DFT results

1. trigonal CTa₂ (P-3m1, trigonal), F at an interstitial site (Fᵢ), ground-state configuration, F adjacent to 4 Ta: r²SCAN nearest F–Ta separation 1.99 Å, distance from F to the nearest ideal Ta lattice site 1.79 Å